DFT results

At the transition-state theory on HSE06-D3(BJ)//r2SCAN+rVV10 level, the reaction O-H* + SiMe2(NMe2)2 → O-SiMe2(NMe2)* + HNMe2 (with further changes of bonds; SiMe2(NMe2)2 = bis(dimethylamino)dimethylsilane) on amorphous WO3 with an OH density of 4.1 nm⁻², as a model of native W oxide (supercell area 1.46 nm², p_gas = 10 Pa) (remark: r2SCAN+rVV10 missed its lab check on sticking probabilities; a lower path may exist; one patch of a glass that a learned potential made; other bonds change too; the saddle may be that of another motion) shows a base-10 logarithm of the per-site net rate in s⁻¹ at 150 °C, assuming no competing reactions of 4.3, a base-10 logarithm of the per-site net rate in s⁻¹ at 250 °C, assuming no competing reactions of 4.3, a base-10 logarithm of the per-site net rate in s⁻¹ at 350 °C, assuming no competing reactions of 4.2 and a base-10 logarithm of the per-site net rate in s⁻¹ at 450 °C, assuming no competing reactions of 4.2.
At the r2SCAN+rVV10 level, a free-standing (100) slab of polar orthorhombic (Pca21) HfO2 with 2 cation layers (c-axis polarization, substitution of 2 F for one O on both sides of the slab (2 per side, cell area 25 Å²)) (remark: not checked against measurements; the k-mesh can miss a band edge) shows an electron affinity (EA) based on the bulk conduction band edge, averaged over the top and bottom surfaces of 4.71 eV.
At the transition-state theory on RPBE with r2SCAN+rVV10's prefactor level, a gold adatom on copper (100) (remark: the same calculation in r2SCAN+rVV10 missed its lab check on barriers; the prefactor is assumed, and may be tenfold off) shows an exchange rate per path with a surface atom at 25 °C of 0.015 s⁻¹, an exchange rate per path with a surface atom at 100 °C of 10 s⁻¹, an exchange rate per path with a surface atom at 250 °C of 18000 s⁻¹ and an exchange rate per path with a surface atom at 400 °C of 1.1e+06 s⁻¹.
At the r2SCAN+rVV10 on rev-vdW-DF2 geometries level, an ordered monolayer of the phosphonic acid C2H7O3P (R-PO(OH)2 → RPO3H* + H*, R = ethyl, H* on a surface anion) on bare α-Al2O3(0001) slab (5.11 molecules/nm², 1 per cell) (remark: not checked against measurements; protons moved, so the layer isn't quite the equation's product; includes a rearrangement of the surface) shows a SAM formation energy per molecule vs the unfunctionalized surface and gas-phase precursor (negative if exothermic) of -3.85 eV.
According to HSE06-D3//r2SCAN+rVV10, AlMe2(OiPr) adsorbed on bare rutile TiO2(110) (coverage 0.87 per nm², reacted: split into AlC4H10O (on O and Ti) and CH3 (on Ti), 1 Al-C bond opened) (remark: not checked against measurements; depends on the slab's thickness; counts from the monomer, though the vapour can be largely dimers; other products may be lower) has a reaction energy for chemisorption from the gas, with reaction at the surface (negative = exothermic) of -3.36 eV.
At the r2SCAN meta-GGA level, an O atom (bonded to 3 In and 1 Zn; 3.88 Å from the defect) at interstitial H (charge -1; as a hydroxyl; nearest metals In at 2.4 Å, In at 2.5 Å, Ga at 2.9 Å, Ga at 2.9 Å and In at 3.1 Å) in amorphous multicomponent oxide with In, Ga and Zn cations in a mole ratio of 4:2:3 (remark: not checked against measurements; a learned potential made the glass; it may ionize in a larger cell; metals trap two of the electrons, and in HSE06 such forms are almost never as stable as charge +1; includes a lasting rearrangement of the glass; without the cell's charged background, about 0.2 eV higher per unit of positive charge; with the core hole its sign may differ) shows an initial-state chemical shift of the O 1s binding energy from its mean in the defect-free film of -0.21 eV and an O 1s binding energy shift without final-state effects, relative to the same atom in the absence of the defect of 0.12 eV.
At the transition-state theory on optB88-vdW//r2SCAN+rVV10 level, the reaction SiMe3(OMe) → C4H11OSi* + H* (by C-H scission; SiMe3(OMe) = methoxytrimethylsilane) on bare ruthenium(0001) (supercell area 1.01 nm², p_gas = 10 Pa) (remark: r2SCAN+rVV10 missed its lab check on sticking probabilities) shows an activation energy for reaction out of the adsorbed state from the Arrhenius equation at 250 °C of 0.39 eV, a log10 of the rate constant from the adsorbed state in s⁻¹ at 250 °C of 8.7, a common logarithm of the rate coefficient for the reverse process (per second) at 250 °C of 2.7 and a decadic logarithm of the reaction probability per incident molecule at 250 °C of -2.0.
At the r2SCAN meta-GGA level, vacancy-trapped fluorine in cubic iridium (Ir) (Fm-3m) (vacancies in thermal equilibrium, F2 partial pressure of 1 bar, neglecting compound formation) (remark: not checked against measurements) shows a log₁₀ solubility of F (F/host atomic ratio) at 100 °C of -26.4, a log₁₀ solubility of F (F/host atomic ratio) at 400 °C of -15.9 and a log₁₀ solubility of F (F/host atomic ratio) at 800 °C of -10.9.
At the HSE06 hybrid DFT level, As on Ga's site near the interface of Al2O3 on As-terminated In0.5Ga0.5As(001) (8.4 Å into the In0.5Ga0.5As from interface 2, the lower As-terminated (001) face of In0.5Ga0.5As against Al2O3, at a site bonded to 4 As) (remark: one site in one model; this method missed its lab check) shows a trap energy ET − EV for the +1/0 transition, with respect to the a-Al2O3 valence band of 4.04 eV and an E_CBM(a-Al2O3) − ε(+1/0) of 1.40 eV.
According to HSE06 on r2SCAN geometries, an In atom (bonded to 5 O; 3.79 Å from the defect) at an O vacancy (charge 0; the missing O was bonded to 2 In and 2 Zn; nearest metals In at 1.4 Å, Zn at 2.2 Å, Zn at 2.6 Å, Zn at 2.6 Å and In at 2.7 Å) in amorphous multicomponent oxide with In, Ga and Zn cations in a mole ratio of 5:1:6 (remark: such values missed their lab check, which had only other elements; a learned potential made the glass) has a ¹¹⁵In quadrupolar coupling constant C_Q of 210 MHz.
According to RPBE on r2SCAN geometries, interstitial Si in Nb2N (P-31m) (remark: not checked against measurements; a lower, disordered structure isn't counted; it pushes an atom of N off its site) has an impurity formation energy of Si with μ_Si = E_bulk(Si) of 3.20 eV.
At the harmonic transition-state theory on r2SCAN+rVV10//rev-vdW-DF2 level, the fragmentation of surface-bound Al(iPr-amd)(CH3)2 into Al(CH3)2 and iPr-amd adsorbates on the (110) face of CoAl (Al/Co-terminated) (iPr-amd: N,N'-diisopropylacetamidinate) (remark: the same calculation in rev-vdW-DF2 missed its lab check on barriers; the slab's lower magnetic state isn't used) shows a decadic logarithm of the forward rate coefficient in s⁻¹ at 200 °C of 12.3, a decadic logarithm of the forward rate coefficient in s⁻¹ at 300 °C of 12.5, a decadic logarithm of the forward rate coefficient in s⁻¹ at 400 °C of 12.7, a log10 of the reverse rate coefficient in s⁻¹ per surface site at 300 °C, for unit coverages of the reacting species of 8.6 and a common logarithm of the reaction probability per molecule striking the surface from the gas at 300 °C of 0.0.
At the r2SCAN on HSE06 geometries level, a germanium-for-hafnium substitution in tetragonal hafnium silicate (HfSiO4) (I41/amd) (charge -1, spin 1/2, about C2v symmetry, nucleus: Ge with 6 O at 2.07 to 2.20 Å, part of the defect and with the most spin) (remark: this charge is never the stable one; the sign means little, as η is near 1) shows a ⁷³Ge quadrupolar coupling constant of -7.28 MHz.
At the RPBE on r2SCAN+rVV10 geometries level, one Ir atom on free-standing monolayer 1H-WS2 with O in place of one S of the upper face (remark: not checked against measurements) shows an out-of-plane diffusion barrier across the sheet from the top side, from the landing site of 3.60 eV and a crossing barrier from the lower face to the upper face, with the landed adatom as initial state of 4.12 eV.
At the r2SCAN on r2SCAN+rVV10 geometries level, B impurity replacing Hf at the 180° DW on (010) in the polar o-phase (Pca2_1) of Hf0.5Zr0.5O2 (wall: locally Pbca with tetragonal pattern reversed and polar layers in register, cation order: alternating planes along c, charge: -1, defect position: (0, 0, 0) in nonpolar parent cell, wall area per defect: 53 Å², wall motion: O crosses cation plane) (remark: not checked against measurements; an upper bound; uncorrected for its images' field, which can attract the wall) shows a barrier to the wall stepping through the defect in the more favorable direction of 1.903 eV, a harder-direction activation barrier for a domain-wall step across the defect of 1.912 eV, a largest overall uphill energy for the domain wall to get past the defect, easier of the two directions of 1.939 eV and an overall energy barrier for the domain wall to pass the defect, harder direction of 1.940 eV.
At the B2GP-PLYP-D3(BJ)//ωB97X-D3(BJ) level, gaseous MoCp(CO)(NO) (name: carbonyl(cyclopentadienyl)(nitrosyl)molybdenum) shows a singlet–triplet electronic energy gap (ET − ES) of 1.12 eV.